We ran r2SCAN meta-GGA on Ti4C2BiS (P-6m2) and found that its average volume per atom is 14.2 Å3/atom.

When MgPd$_{7}$Se$_{2}$ (#139) is calculated with r2SCAN meta-GGA, the average volume per atom is 16.6 Å3/atom.